Relaxed structures from a DFT study of an As vacancy near the interface of HfO2 on GaAs(110)

They can include metastable forms and reference structures, such as a clean host or a free molecule. Learned potentials proposed many of the starting structures, and made any amorphous part.

A periodic cell (As47Ga48H4Hf39O78, charge +2, net moment 1 μB), relaxed in r2SCAN:
216
Lattice="11.3358 0 0 0 12.0234 0 -0.0142 0.5917 27.5038" pbc="T T T"
Ga 8.2 2.266 0.117
As 1.239 0.112 0.305
As 6.892 4.368 0.294
Ga 2.813 2.056 0.431
As 1.296 4.044 0.427
Ga 8.678 10.38 0.477
Ga 8.482 6.172 0.622
As 7.321 8.329 0.649
Ga 2.649 10.159 0.579
As 1.289 8.082 0.724
Ga 2.611 6.023 0.802
Ga 5.825 0.196 2.187
As 9.798 2.183 2.199
Ga 11.332 0.237 2.395
As 4.28 2.129 2.41
Ga 5.639 4.181 2.409
As 4.295 10.252 2.374
Ga 11.28 4.098 2.45
As 4.304 6.213 2.5
Ga 5.679 8.249 2.494
As 9.943 10.26 2.55
As 9.929 6.152 2.557
Ga 11.232 8.21 2.688
As 7.057 0.183 4.344
Ga 8.488 2.169 4.295
As 1.411 0.226 4.419
Ga 2.889 2.175 4.422
As 1.441 4.168 4.398
As 7.06 4.161 4.417
Ga 2.842 10.253 4.389
Ga 2.831 6.2 4.469
Ga 8.447 6.17 4.49
As 1.446 8.222 4.545
As 7.08 8.21 4.492
Ga 8.471 10.234 4.486
As 9.901 2.198 6.334
Ga 5.659 0.189 6.352
Ga 11.326 0.208 6.427
Ga -0.003 4.192 6.371
Ga 5.657 4.194 6.426
As 4.226 10.227 6.421
As 4.255 2.189 6.452
As 4.253 6.2 6.471
As 9.912 6.198 6.453
Ga 5.64 8.224 6.457
Ga 11.324 8.21 6.506
As 9.923 10.218 6.471
Ga 8.479 2.206 8.333
As 7.085 0.183 8.355
Ga 2.803 2.191 8.414
As 1.42 4.212 8.372
As 7.065 4.205 8.437
Ga 8.476 6.217 8.43
Ga 2.8 10.231 8.418
As 1.38 0.203 8.477
Ga 2.836 6.214 8.464
As 1.419 8.203 8.495
As 7.066 8.23 8.456
Ga 8.512 10.21 8.462
As 9.916 2.223 10.337
Ga 11.313 4.242 10.315
Ga 5.648 12.176 10.321
As 4.266 2.188 10.429
Ga 5.631 4.247 10.429
As 9.878 6.221 10.438
Ga 5.642 8.252 10.44
As 4.176 10.225 10.449
As 4.237 6.244 10.492
Ga 0.034 8.161 10.506
As 9.969 10.174 10.476
Ga 11.302 12.23 10.498
Ga 2.556 2.182 12.121
As 7.261 12.224 12.194
Ga 8.482 2.35 12.285
As 1.439 4.292 12.301
Ga 8.369 6.245 12.373
Ga 2.704 10.223 12.431
As 6.988 4.232 12.45
As 6.995 8.265 12.466
Ga 8.593 10.13 12.475
Ga 2.981 6.211 12.611
As 1.414 8.143 12.562
As 1.299 12.226 12.657
Ga 5.862 11.493 13.902
As 9.993 2.375 14.218
Ga 11.285 4.522 14.18
As 9.648 6.274 14.421
Ga 11.164 8.211 14.438
Ga 5.622 8.214 14.528
As 3.989 10.207 14.479
Ga 5.687 4.249 14.576
As 9.753 10.211 14.683
Ga 11.054 12.256 14.676
As 4.21 6.229 14.758
H 8.947 2.478 15.302
O 1.171 5.057 15.412
O 6.399 11.68 15.637
H 6.538 8.557 15.743
O 7.043 4.181 15.967
O 0.411 8.03 16.313
O 0.076 0.73 16.514
Hf 4.425 11.841 16.729
Hf 8.342 5.657 16.769
Hf 1.569 6.241 16.839
O 8.67 7.914 17.23
O 3.103 1.235 17.282
O 9.066 3.843 17.331
O 6.528 6.332 17.441
Hf 10.269 9.062 17.369
Hf 7.317 11.665 17.423
O 5.863 1.209 17.458
O 8.534 1.342 17.631
Hf 6.938 2.897 17.621
O 2.787 10.758 17.556
Hf 10.41 2.373 17.684
O 2.899 4.903 17.701
O 3.231 7.469 17.666
O 5.098 3.792 17.827
O 9.031 10.685 17.823
O 5.42 10.502 17.869
O 0.213 5.519 18.028
Hf 4.649 5.934 18.049
Hf 1.31 12.199 18.045
O 1.106 2.462 18.189
Hf 3.221 3.004 18.376
Hf 3.716 9.246 18.559
O 0.106 10.422 18.695
O 8.72 5.977 18.77
Hf 7.424 7.592 18.964
O 10.828 0.932 19.128
O 10.657 7.937 19.061
O 5.284 7.782 19.257
O 7.291 11.804 19.478
O 7.175 3.22 19.653
O 10.441 3.454 19.676
Hf 10.562 5.929 19.656
Hf 9.375 11.679 19.657
O 1.987 0.699 19.938
O 2.174 9.042 19.898
O 7.741 9.303 19.89
O 4.366 2.135 20.013
O 2.272 3.751 20.048
O 4.957 5.232 19.979
O 4.208 10.363 20.267
Hf 0.192 9.132 20.409
Hf 0.75 2.408 20.457
Hf 6.294 10.477 20.653
Hf 8.792 3.394 20.948
O 7.262 6.839 20.85
O 8.96 1.242 20.978
Hf 5.545 3.437 20.973
O 0.691 6.399 21.033
O 10.182 10.593 21.122
Hf 3.515 0.576 21.247
O 9.429 5.28 21.236
Hf 5.274 6.773 21.311
O 3.307 7.06 21.463
Hf 2.274 5.165 21.565
O 5.456 12.117 21.598
O 10.063 8.032 21.697
Hf 3.148 9.157 21.797
O 5.321 8.815 21.896
O 0.187 1.272 22.089
O 0.897 3.697 22.113
O 7.235 4.337 22.118
O 4.135 4.299 22.233
O 1.159 8.91 22.264
O 7.55 10.848 22.333
O 2.912 1.877 22.561
Hf 8.197 6.258 22.602
O 3.072 11.068 22.592
O 5.944 2.316 22.706
Hf 9.211 9.566 22.764
Hf 9.684 0.887 22.886
O 9.335 2.984 22.862
Hf 0.212 7.24 23.092
O 5.896 6.496 23.211
O 1.788 5.882 23.387
O 7.762 8.259 23.363
Hf 6.271 12.271 23.41
O 10.007 6.039 23.632
Hf 0.951 2.42 23.761
O 10.034 11.137 23.82
Hf 5.824 8.648 23.94
Hf 4.239 3.049 23.96
Hf 7.615 3.181 24.029
O 3.552 8.804 23.952
O 7.922 1.131 24.054
O 10.272 8.592 24.197
O 5.549 10.605 24.307
O 4.603 0.966 24.489
O 7.828 5.318 24.499
O 10.72 1.446 24.621
Hf 3.422 11.402 24.583
O 1.728 12.455 24.678
O 2.441 3.214 24.832
O 4.02 5.044 24.791
O 0.195 4.211 24.896
O 5.931 3.524 25.021
Hf 5.83 5.677 25.227
O 0.895 7.27 25.18
Hf 2.046 5.25 25.299
O 0.97 9.876 25.339
Hf 9.833 5.081 25.402
Hf 11.313 11.668 25.417
O 5.693 7.617 25.584
Hf 2.562 8.538 25.682
O 8.826 3.365 25.799
Hf 10.737 8.575 26.108
O 3.427 10.317 26.324
O 3.121 6.766 26.434
O 9.737 6.788 26.577
O 10.012 10.429 26.612
H 3.869 2.631 26.795
H 6.396 8.903 26.966
As 7.018 0.709 27.493

A periodic cell (As47Ga48H4Hf39O78, charge +2, net moment 1 μB), relaxed in r2SCAN:
216
Lattice="11.3358 0 0 0 12.0234 0 -0.0142 0.5917 27.5038" pbc="T T T"
Ga 8.198 2.263 0.118
As 1.24 0.111 0.304
As 6.891 4.365 0.296
Ga 2.815 2.053 0.428
As 1.299 4.041 0.429
Ga 8.676 10.379 0.475
Ga 8.479 6.172 0.619
As 7.32 8.329 0.649
Ga 2.646 10.156 0.579
As 1.288 8.079 0.725
Ga 2.61 6.022 0.803
Ga 5.825 0.194 2.183
As 9.797 2.182 2.195
Ga 11.332 0.237 2.391
As 4.28 2.126 2.407
Ga 11.278 4.097 2.446
Ga 5.638 4.179 2.407
As 4.295 10.251 2.371
As 4.306 6.213 2.497
Ga 5.679 8.248 2.492
As 9.943 10.261 2.546
As 9.928 6.152 2.551
Ga 11.229 8.21 2.684
As 7.058 0.183 4.338
Ga 8.489 2.169 4.29
As 1.411 0.227 4.413
Ga 2.888 2.176 4.415
As 1.441 4.169 4.391
As 7.061 4.161 4.411
Ga 2.841 10.254 4.382
Ga 2.83 6.202 4.461
Ga 8.446 6.171 4.481
As 1.447 8.223 4.537
As 7.08 8.21 4.489
Ga 8.47 10.234 4.48
Ga 5.661 0.192 6.345
As 9.901 2.202 6.329
Ga 11.326 0.211 6.42
As 4.257 2.191 6.441
Ga -0.003 4.195 6.363
Ga 5.657 4.197 6.416
As 9.915 6.202 6.438
As 4.229 10.232 6.411
As 4.253 6.203 6.459
Ga 5.639 8.227 6.453
Ga 11.325 8.215 6.497
As 9.923 10.222 6.462
As 7.088 0.19 8.347
Ga 8.477 2.213 8.325
Ga 2.805 2.195 8.399
As 1.424 4.216 8.36
As 7.067 4.214 8.425
Ga 2.834 6.222 8.447
Ga 8.479 6.227 8.411
Ga 2.807 10.24 8.407
As 1.38 0.208 8.469
As 1.426 8.215 8.48
As 7.066 8.237 8.451
Ga 8.511 10.215 8.451
As 9.912 2.235 10.329
Ga 11.312 4.253 10.298
Ga 5.659 12.185 10.315
As 4.271 2.194 10.417
Ga 5.62 4.263 10.407
As 9.898 6.244 10.401
Ga 5.658 8.268 10.448
As 4.185 10.237 10.438
As 4.245 6.264 10.468
Ga 0.046 8.182 10.489
As 9.961 10.178 10.466
Ga 11.288 12.237 10.482
Ga 2.514 2.175 12.05
As 7.267 12.232 12.195
Ga 8.504 2.351 12.301
As 1.444 4.297 12.279
Ga 8.404 6.256 12.331
As 7.007 4.24 12.414
Ga 2.697 10.241 12.404
As 1.419 8.155 12.547
As 6.99 8.265 12.491
Ga 8.593 10.129 12.473
Ga 2.982 6.22 12.567
As 1.277 12.228 12.635
Ga 5.878 11.472 13.9
As 10.017 2.387 14.223
Ga 11.311 4.54 14.169
As 9.657 6.267 14.4
Ga 11.173 8.203 14.433
As 3.957 10.269 14.466
Ga 6.255 5.097 14.573
Ga 5.574 8.251 14.551
As 4.141 6.268 14.748
As 9.76 10.205 14.678
Ga 11.048 12.255 14.68
H 8.974 2.503 15.309
O 1.192 5.065 15.409
O 6.393 11.68 15.638
H 6.464 8.595 15.784
O 7.051 4.112 15.997
O 0.407 8.024 16.313
O 0.073 0.723 16.517
Hf 4.418 11.829 16.741
Hf 8.354 5.657 16.76
Hf 1.563 6.239 16.855
O 8.661 7.913 17.227
O 3.099 1.231 17.279
O 9.091 3.846 17.335
Hf 10.264 9.056 17.37
Hf 7.313 11.657 17.427
O 5.852 1.198 17.463
O 6.519 6.302 17.464
O 8.527 1.338 17.64
Hf 6.928 2.885 17.64
O 2.785 10.75 17.566
Hf 10.406 2.37 17.691
O 2.895 4.891 17.703
O 3.225 7.457 17.676
O 9.028 10.681 17.825
O 5.09 3.781 17.855
O 5.419 10.491 17.875
O 0.208 5.51 18.035
Hf 4.646 5.917 18.074
Hf 1.304 12.192 18.051
O 1.102 2.455 18.195
Hf 3.215 2.995 18.387
Hf 3.715 9.235 18.567
O 0.105 10.416 18.696
O 8.721 5.984 18.776
Hf 7.419 7.583 18.963
O 10.826 0.924 19.136
O 10.66 7.932 19.059
O 5.277 7.774 19.267
O 7.285 11.8 19.481
O 7.172 3.218 19.672
O 10.438 3.447 19.687
Hf 10.555 5.924 19.662
Hf 9.369 11.676 19.661
O 1.987 0.695 19.941
O 2.171 9.034 19.903
O 7.734 9.296 19.892
O 4.364 2.128 20.026
O 4.941 5.227 20.002
O 2.268 3.746 20.055
O 4.204 10.357 20.272
Hf 0.189 9.127 20.41
Hf 0.746 2.402 20.464
Hf 6.29 10.472 20.658
O 7.257 6.833 20.855
O 8.956 1.236 20.985
Hf 5.541 3.431 20.987
Hf 8.79 3.389 20.957
O 0.688 6.393 21.038
O 10.179 10.587 21.123
O 9.424 5.275 21.242
Hf 3.511 0.57 21.254
Hf 5.272 6.776 21.319
O 3.304 7.057 21.474
Hf 2.274 5.16 21.571
O 5.452 12.11 21.606
O 10.06 8.027 21.697
Hf 3.144 9.152 21.803
O 5.319 8.814 21.904
O 0.184 1.266 22.095
O 0.895 3.692 22.12
O 7.232 4.331 22.132
O 4.126 4.285 22.248
O 1.155 8.907 22.267
O 7.548 10.844 22.337
O 2.908 1.868 22.572
Hf 8.192 6.253 22.608
O 3.068 11.062 22.599
O 5.942 2.309 22.717
Hf 9.209 9.561 22.765
Hf 9.681 0.882 22.892
O 9.334 2.979 22.871
Hf 0.21 7.234 23.093
O 5.893 6.492 23.218
O 1.785 5.878 23.392
O 7.759 8.255 23.367
Hf 6.27 12.265 23.416
O 10.004 6.035 23.635
Hf 0.949 2.415 23.766
O 10.033 11.131 23.823
Hf 5.823 8.644 23.948
Hf 4.236 3.042 23.972
Hf 7.612 3.176 24.036
O 3.551 8.799 23.957
O 7.92 1.126 24.061
O 10.27 8.587 24.198
O 5.549 10.6 24.316
O 4.602 0.96 24.498
O 7.825 5.314 24.506
O 10.718 1.441 24.627
Hf 3.42 11.397 24.588
O 1.726 12.451 24.684
O 2.437 3.209 24.841
O 4.017 5.038 24.801
O 0.192 4.208 24.901
O 5.929 3.52 25.03
Hf 5.827 5.672 25.233
O 0.892 7.266 25.183
Hf 2.043 5.247 25.303
O 0.968 9.872 25.341
Hf 9.83 5.077 25.405
Hf 11.311 11.663 25.42
O 5.693 7.612 25.592
Hf 2.559 8.534 25.684
O 8.826 3.36 25.804
Hf 10.735 8.571 26.108
O 3.425 10.312 26.328
O 3.119 6.763 26.437
O 9.735 6.786 26.578
O 10.01 10.425 26.614
H 3.875 2.627 26.794
H 6.393 8.909 26.967
As 7.016 0.707 27.49

A periodic cell (As47Ga48H4Hf39O78, net moment 1 μB), relaxed in r2SCAN:
216
Lattice="11.3358 0 0 0 12.0234 0 -0.0142 0.5917 27.5038" pbc="T T T"
As 7.039 0.158 0
Ga 8.215 2.311 0.109
As 1.235 0.129 0.304
As 6.898 4.409 0.288
Ga 2.808 2.077 0.417
As 1.288 4.067 0.402
Ga 8.686 10.41 0.456
Ga 8.497 6.205 0.609
As 7.322 8.359 0.642
Ga 2.64 10.169 0.579
As 1.26 8.107 0.708
Ga 2.593 6.056 0.786
Ga 5.823 0.226 2.203
As 9.795 2.213 2.198
Ga 11.327 0.261 2.398
As 4.272 2.16 2.4
Ga 11.288 4.127 2.444
Ga 5.636 4.216 2.402
As 4.288 10.278 2.376
As 4.289 6.244 2.487
Ga 5.676 8.276 2.493
As 9.932 10.286 2.546
As 9.927 6.18 2.558
Ga 11.231 8.239 2.692
Ga 8.478 2.196 4.297
As 7.038 0.21 4.372
As 1.401 0.253 4.424
Ga 2.888 2.201 4.423
As 1.434 4.196 4.4
As 7.044 4.19 4.417
Ga 2.837 10.281 4.403
Ga 2.826 6.231 4.471
Ga 8.439 6.196 4.497
As 7.067 8.237 4.497
Ga 8.46 10.262 4.494
As 1.434 8.251 4.558
As 9.887 2.224 6.327
Ga 5.647 0.217 6.41
Ga 11.31 0.23 6.443
Ga 5.643 4.218 6.44
Ga 11.322 4.22 6.383
As 4.204 10.253 6.444
As 4.234 2.215 6.457
As 4.24 6.232 6.472
As 9.893 6.226 6.467
Ga 11.308 8.237 6.532
Ga 5.631 8.257 6.478
As 9.9 10.244 6.483
Ga 8.473 2.233 8.339
As 7.06 0.22 8.429
Ga 2.78 2.204 8.428
As 1.398 4.236 8.375
As 7.053 4.233 8.443
As 1.35 0.223 8.488
Ga 2.817 6.234 8.471
Ga 8.454 6.25 8.459
As 1.375 8.213 8.537
As 7.051 8.271 8.478
Ga 2.767 10.249 8.454
Ga 8.502 10.257 8.502
As 9.918 2.268 10.315
Ga 11.308 4.285 10.345
As 4.17 2.195 10.431
Ga 5.596 4.19 10.43
Ga 5.613 12.226 10.428
As 4.23 6.241 10.475
As 9.796 6.221 10.5
Ga 5.594 8.276 10.457
As 9.964 10.244 10.511
As 4.144 10.257 10.472
Ga -0.001 0.277 10.571
Ga 11.305 8.194 10.57
Ga 8.421 2.276 12.21
As 1.404 4.359 12.303
As 7.223 12.174 12.325
Ga 8.208 6.157 12.441
As 6.968 8.26 12.476
Ga 8.561 10.12 12.499
Ga 2.71 10.377 12.497
Ga 2.867 2.422 12.556
As 6.79 4.067 12.557
Ga 2.921 6.3 12.573
As 1.398 8.257 12.607
As 1.372 0.388 12.672
Ga 5.02 2.602 13.855
As 9.92 2.32 14.141
Ga 11.201 4.474 14.167
As 9.53 6.221 14.438
As 4.198 10.515 14.386
Ga 5.948 12.319 14.37
Ga 11.116 8.139 14.47
Ga 5.546 8.462 14.488
As 4.248 6.374 14.643
Ga 11.083 12.26 14.622
As 9.756 10.199 14.694
H 8.874 2.384 15.232
O 1.087 4.966 15.409
H 6.494 8.821 15.763
O 6.551 11.704 16.126
O 0.383 7.905 16.321
O 0.036 0.714 16.501
O 7.339 3.479 16.529
Hf 8.365 5.115 16.679
Hf 1.677 6.097 16.807
Hf 4.367 11.716 16.803
O 9.999 4.078 16.896
O 2.846 1.07 17.024
O 8.403 8.454 17.282
Hf 10.364 9.116 17.348
O 6.558 6.15 17.363
Hf 7.312 10.319 17.393
O 3.061 4.645 17.452
Hf 10.593 2.377 17.602
O 3.256 7.301 17.603
O 2.754 10.627 17.59
O 5.118 1.258 17.781
O 5.261 10.131 17.818
O 9.213 10.845 17.806
Hf 6.778 2.306 18.003
Hf 1.304 12.126 18.014
O 8.77 1.636 18.142
O 5.218 3.729 18.087
Hf 4.705 5.727 18.056
O 1.202 2.475 18.204
Hf 3.387 2.74 18.29
O 0.648 5.597 18.33
O 8.845 5.928 18.499
Hf 3.626 9.07 18.537
O 0.26 10.272 18.528
Hf 7.412 7.397 18.794
O 10.522 7.952 19.041
O 10.997 0.889 19.206
O 5.254 7.602 19.191
O 7.122 11.79 19.166
O 7.337 9.318 19.413
Hf 9.197 12.023 19.481
Hf 10.616 5.933 19.626
O 10.504 3.523 19.701
O 2.142 0.726 19.848
O 7.168 3.177 19.82
O 2.123 8.967 19.92
O 2.425 3.726 20
O 4.889 5.231 20.101
O 4.439 2.115 20.164
O 4.15 10.353 20.232
Hf 0.84 2.449 20.367
Hf 0.112 9.182 20.358
Hf 6.2 10.534 20.557
O 7.32 6.906 20.779
O 10.044 10.633 20.903
O 8.863 1.31 21.045
Hf 8.843 3.441 20.96
Hf 5.529 3.484 21.067
O 0.676 6.409 21.076
O 9.396 5.363 21.17
Hf 5.309 6.872 21.231
Hf 3.513 0.597 21.281
Hf 2.345 5.164 21.501
O 3.336 7.097 21.481
O 5.457 12.143 21.585
O 10.051 8.087 21.658
O 5.326 8.883 21.849
Hf 3.107 9.177 21.776
O 0.227 1.318 22.032
O 0.974 3.735 22.065
O 7.272 4.372 22.165
O 1.107 8.987 22.241
O 7.525 10.831 22.209
O 4.091 4.255 22.35
O 2.908 1.864 22.642
Hf 8.204 6.313 22.579
O 3.094 11.071 22.61
Hf 9.227 9.64 22.682
O 5.977 2.331 22.773
Hf 9.751 0.946 22.857
O 9.401 3.051 22.88
Hf 0.236 7.262 23.04
O 5.928 6.536 23.156
O 7.779 8.319 23.313
O 1.843 5.926 23.355
Hf 6.319 12.281 23.376
O 10.015 6.082 23.587
Hf 1.004 2.468 23.706
O 10.088 11.177 23.741
Hf 5.843 8.673 23.893
O 3.563 8.833 23.946
O 7.973 1.14 24.024
Hf 4.262 3.044 24.044
Hf 7.643 3.201 24.02
O 10.258 8.633 24.152
O 5.606 10.622 24.299
O 4.664 0.96 24.511
O 7.858 5.358 24.495
O 10.782 1.482 24.593
Hf 3.469 11.41 24.586
O 1.774 12.452 24.707
O 0.216 4.263 24.84
O 2.442 3.245 24.86
O 4.053 5.058 24.853
O 5.982 3.559 25.052
O 0.888 7.298 25.148
Hf 5.871 5.71 25.202
Hf 2.06 5.296 25.257
O 0.965 9.898 25.324
Hf 9.856 5.117 25.365
Hf 0.007 11.705 25.395
O 5.734 7.65 25.548
Hf 2.554 8.567 25.659
O 8.861 3.4 25.8
Hf 10.72 8.611 26.046
O 3.433 10.328 26.328
O 3.112 6.813 26.425
O 9.739 6.818 26.552
O 10.002 10.473 26.57
H 3.873 2.625 26.783
H 6.396 8.922 26.958

A periodic cell (As47Ga48H4Hf39O78, net moment 1 μB), relaxed in r2SCAN:
216
Lattice="11.3358 0 0 0 12.0234 0 -0.0142 0.5917 27.5038" pbc="T T T"
As 7.042 0.155 -0.002
Ga 8.218 2.308 0.108
As 1.238 0.126 0.302
As 6.9 4.406 0.286
Ga 2.811 2.074 0.416
As 1.291 4.064 0.4
Ga 8.688 10.408 0.454
Ga 8.5 6.202 0.607
As 7.324 8.356 0.64
Ga 2.643 10.166 0.577
As 1.262 8.104 0.706
Ga 2.596 6.053 0.784
Ga 5.826 0.224 2.201
As 9.798 2.211 2.196
Ga 11.329 0.259 2.396
As 4.275 2.158 2.398
Ga 11.29 4.124 2.442
Ga 5.638 4.214 2.4
As 4.29 10.276 2.374
As 4.292 6.242 2.485
Ga 5.679 8.274 2.491
As 9.934 10.284 2.544
As 9.929 6.178 2.555
Ga 11.233 8.237 2.69
Ga 8.48 2.194 4.295
As 7.041 0.208 4.37
As 1.403 0.251 4.422
Ga 2.89 2.2 4.421
As 1.436 4.195 4.397
As 7.047 4.188 4.415
Ga 2.839 10.28 4.401
Ga 2.828 6.23 4.469
Ga 8.441 6.194 4.495
As 7.07 8.235 4.494
Ga 8.462 10.261 4.492
As 1.437 8.25 4.556
As 9.889 2.222 6.325
Ga 5.65 0.216 6.408
Ga 11.313 0.229 6.441
Ga 5.645 4.217 6.438
Ga 11.324 4.219 6.381
As 4.206 10.252 6.441
As 4.236 2.214 6.454
As 4.243 6.231 6.47
As 9.895 6.224 6.465
Ga 11.31 8.235 6.53
Ga 5.633 8.256 6.475
As 9.902 10.243 6.481
Ga 8.475 2.232 8.337
As 7.063 0.219 8.427
Ga 2.782 2.203 8.426
As 1.401 4.235 8.373
As 7.055 4.232 8.441
As 1.352 0.222 8.486
Ga 2.819 6.233 8.47
Ga 8.456 6.249 8.457
As 1.377 8.212 8.535
As 7.054 8.27 8.476
Ga 2.77 10.248 8.452
Ga 8.505 10.256 8.5
As 9.921 2.267 10.313
Ga 11.311 4.285 10.342
As 4.173 2.193 10.429
Ga 5.598 4.189 10.428
Ga 5.616 12.225 10.426
As 4.232 6.24 10.473
As 9.799 6.22 10.498
Ga 5.597 8.275 10.455
As 9.966 10.243 10.508
As 4.147 10.256 10.47
Ga 0.001 0.276 10.569
Ga 11.308 8.193 10.568
Ga 8.424 2.275 12.209
As 1.406 4.358 12.3
As 7.226 12.173 12.323
Ga 8.211 6.156 12.439
As 6.97 8.259 12.473
Ga 8.564 10.119 12.497
Ga 2.712 10.375 12.495
Ga 2.869 2.421 12.554
As 6.792 4.067 12.554
Ga 2.923 6.299 12.572
As 1.4 8.256 12.606
As 1.375 0.387 12.67
Ga 5.022 2.602 13.853
As 9.923 2.319 14.139
Ga 11.204 4.472 14.164
As 9.532 6.218 14.437
As 4.201 10.514 14.383
Ga 5.951 12.318 14.369
Ga 11.118 8.136 14.469
Ga 5.548 8.46 14.486
As 4.257 6.366 14.637
Ga 11.085 12.258 14.62
As 9.758 10.197 14.692
H 8.878 2.382 15.231
O 1.093 4.968 15.403
H 6.499 8.819 15.759
O 6.553 11.702 16.124
O 0.385 7.902 16.32
O 0.038 0.711 16.499
O 7.342 3.475 16.528
Hf 8.367 5.111 16.678
Hf 1.678 6.095 16.807
Hf 4.368 11.713 16.801
O 10.002 4.074 16.893
O 2.848 1.067 17.022
O 8.405 8.451 17.28
Hf 10.366 9.113 17.346
O 6.561 6.147 17.361
Hf 7.315 10.316 17.391
O 3.063 4.642 17.451
Hf 10.595 2.374 17.6
O 3.259 7.297 17.598
O 2.756 10.623 17.587
O 5.12 1.254 17.779
O 5.263 10.127 17.815
O 9.215 10.842 17.804
Hf 6.779 2.302 18.002
Hf 1.306 12.123 18.012
O 8.772 1.633 18.141
O 5.22 3.725 18.084
Hf 4.707 5.724 18.053
O 1.204 2.471 18.203
Hf 3.389 2.737 18.288
O 0.648 5.592 18.328
O 8.847 5.924 18.498
Hf 3.628 9.066 18.534
O 0.262 10.268 18.526
Hf 7.414 7.394 18.791
O 10.524 7.949 19.039
O 10.999 0.885 19.204
O 5.256 7.598 19.189
O 7.124 11.786 19.164
O 7.339 9.315 19.411
Hf 9.198 12.02 19.479
Hf 10.617 5.931 19.625
O 10.506 3.519 19.7
O 2.144 0.722 19.847
O 7.17 3.173 19.819
O 2.125 8.963 19.917
O 2.426 3.722 19.998
O 4.892 5.227 20.099
O 4.441 2.113 20.162
O 4.153 10.348 20.229
Hf 0.841 2.445 20.365
Hf 0.114 9.178 20.355
Hf 6.203 10.531 20.554
O 7.322 6.903 20.777
O 10.046 10.63 20.902
O 8.865 1.307 21.044
Hf 8.845 3.437 20.958
Hf 5.532 3.48 21.066
O 0.678 6.405 21.074
O 9.398 5.359 21.168
Hf 5.311 6.868 21.229
Hf 3.515 0.594 21.279
Hf 2.347 5.161 21.499
O 3.338 7.093 21.479
O 5.458 12.139 21.583
O 10.054 8.083 21.656
O 5.328 8.879 21.847
Hf 3.109 9.173 21.773
O 0.229 1.314 22.031
O 0.976 3.731 22.064
O 7.274 4.369 22.163
O 1.109 8.983 22.239
O 7.527 10.827 22.207
O 4.093 4.251 22.349
O 2.91 1.861 22.641
Hf 8.206 6.31 22.577
O 3.096 11.067 22.607
Hf 9.229 9.637 22.68
O 5.98 2.327 22.772
Hf 9.754 0.943 22.856
O 9.403 3.047 22.878
Hf 0.238 7.259 23.038
O 5.93 6.532 23.154
O 7.781 8.316 23.311
O 1.845 5.922 23.353
Hf 6.322 12.277 23.374
O 10.017 6.078 23.585
Hf 1.007 2.465 23.704
O 10.091 11.173 23.739
Hf 5.845 8.669 23.891
O 3.566 8.83 23.944
O 7.976 1.136 24.023
Hf 4.264 3.04 24.043
Hf 7.646 3.197 24.018
O 10.261 8.63 24.15
O 5.608 10.618 24.297
O 4.667 0.956 24.509
O 7.861 5.355 24.493
O 10.784 1.479 24.591
Hf 3.471 11.405 24.583
O 1.777 12.448 24.706
O 0.218 4.26 24.838
O 2.444 3.242 24.859
O 4.055 5.054 24.852
O 5.985 3.555 25.05
O 0.89 7.294 25.146
Hf 5.873 5.707 25.2
Hf 2.062 5.293 25.255
O 0.968 9.894 25.323
Hf 9.858 5.114 25.363
Hf 0.01 11.701 25.394
O 5.735 7.646 25.546
Hf 2.556 8.564 25.657
O 8.863 3.397 25.799
Hf 10.722 8.607 26.044
O 3.435 10.325 26.326
O 3.114 6.81 26.423
O 9.741 6.815 26.55
O 10.004 10.47 26.568
H 3.877 2.619 26.782
H 6.399 8.92 26.956
